Computed values

According to SevenNet-l3i5 (machine-learned potential), Ti3Fe2Ru4Si3 (space group Imm2) has a Hill shear modulus of 53.01 GPa, an aggregate Young's modulus Y (VRH) of 148.2 GPa, a maximum phonon frequency at Γ (simulation cell) of 326.2 cm-1, an alloy formation enthalpy from the Fm-3m parent compounds TiFe2Si and TiRu2Si of 46.49 meV/atom, a νH of 0.398 and a longitudinal acoustic velocity (polycrystalline average) of 6.298 km/s.
At the MACE-MPA-0 (machine-learned potential) level, RhCo2Ir6 (space group Immm) shows a Hill shear modulus of 189.8 GPa, an aggregate Young's modulus Y (VRH) of 481.1 GPa, a maximum phonon frequency at Γ (simulation cell) of 207.4 cm-1, an alloy formation enthalpy from the I4/mmm parent compounds RhCo8 and RhIr8 of 11.05 meV/atom, a νH of 0.267 and a longitudinal acoustic velocity (polycrystalline average) of 5.688 km/s.
According to MACE-MPA-0+D3(BJ) (machine-learned potential), Te4O4SeS3 (space group Cm) has a Hill shear modulus of 15.86 GPa, an aggregate Young's modulus Y (VRH) of 40.74 GPa, a maximum phonon frequency at Γ (simulation cell) of 545.9 cm-1, an alloy formation enthalpy from the P21/m parent compounds TeOSe and TeOS of -4.255 meV/atom and a νH of 0.285.
According to DFT-HSE06, Ta2Ru (space group Fmmm) has a Hill shear modulus of 104.3 GPa, an aggregate Young's modulus Y (VRH) of 276.0 GPa, a νH of 0.323, a longitudinal acoustic velocity (polycrystalline average) of 5.050 km/s, an aggregate shear-wave velocity VS of 2.584 km/s and an elastic Debye temperature θD of 339.2 K.